TiV$_{3}$O$_{6}$ (titanium vanadium oxide) (R3, rhombohedral) by r²SCAN => ΔE$_{f}$ -2.84 eV atom⁻¹